| compound | system | method | remark | result |
|---|---|---|---|---|
| Cl-doped ML MoS2, 8.6 nm⁻² of Cl on S sites | recoil ejection of MoCl from the surface, kick along the outward normal to the group MoCl as a whole with ligands that it shared with its neighbours, which has 3 Mo-S, 2 Mo-Cl and 2 Cl-Mo bonds to the surface and whose Mo lies 1.97 Å below the highest atom, 1.40 nm² cell at 0 K, one trajectory after a recoil of 12.84 eV, the departing fragment being the kicked atoms with any ligands that hung on them, less any that have broken away | r²SCAN molecular dynamics | - | upward displacement of the departing fragment at t = 13.7 fs 0.56 Å; upward displacement of the departing fragment at t = 27.91 fs 1.03 Å; upward displacement of the departing fragment at t = 47.71 fs 1.53 Å; upward displacement of the departing fragment at t = 68.32 fs 2.02 Å; upward displacement of the departing fragment at t = 92.84 fs 2.56 Å; upward displacement of the departing fragment at t = 117.77 fs 3.04 Å |
| (111) surface of copper, initially bare, with 9.1 hydrogen atoms added per square nanometer | recoil ejection of CuH from the surface, kick along the outward normal to the group CuH as a whole with ligands that it shared with its neighbours, which has 9 Cu-Cu, 1 Cu-H and 2 H-Cu bonds to the surface and whose Cu lies 0.93 Å below the highest atom, 0.66 nm² cell at 0 K, one trajectory after a recoil of 5.359 eV, the departing fragment being the kicked atoms with any ligands that hung on them, less any that have broken away | r²SCAN molecular dynamics | - | upward displacement of the departing fragment at t = 13.99 fs 0.55 Å; upward displacement of the departing fragment at t = 27.11 fs 1.04 Å; upward displacement of the departing fragment at t = 40.23 fs 1.51 Å; upward displacement of the departing fragment at t = 55.63 fs 2.01 Å; upward displacement of the departing fragment at t = 75.43 fs 2.53 Å; upward displacement of the departing fragment at t = 99.63 fs 3.02 Å |
| (110) surface of aluminum, initially bare, with 4.4 oxygen atoms added per square nanometer | recoil ejection of AlO from the surface, kick along the outward normal to the group AlO as a whole with ligands that it shared with its neighbours, which has 1 Al-Al, 3 Al-O and 1 O-Al bonds to the surface and whose Al lies 0.94 Å below the highest atom, 0.90 nm² cell at 0 K, one trajectory after a recoil of 11.85 eV, the departing fragment being the kicked atoms with any ligands that hung on them, less any that have broken away | r²SCAN molecular dynamics | - | upward displacement of the departing fragment at t = 108.25 fs 3.51 Å; upward displacement of the departing fragment at t = 178.38 fs 4.00 Å; upward displacement of the departing fragment at t = 206.05 fs 4.54 Å; upward displacement of the departing fragment at t = 235.59 fs 5.04 Å; upward displacement of the departing fragment at t = 259.22 fs 5.52 Å |
| α-quartz SiO2(0001) with 9.7 geminal silanols per nm², then OH replaced by F at 6.3 per nm² | recoil ejection of SiF2 from the surface, kick along the outward normal to the group SiF2 as a whole, which has 2 Si-O bonds to the surface and whose Si lies 1.28 Å below the highest atom, 1.44 nm² cell at 0 K, one trajectory after a recoil of 17.77 eV, the departing fragment being the kicked atoms with any ligands that hung on them, less any that have broken away | r²SCAN molecular dynamics | may be off, as the trajectory didn't conserve energy well | upward displacement of the departing fragment at t = 278.23 fs 3.51 Å; upward displacement of the departing fragment at t = 344.23 fs 4.01 Å |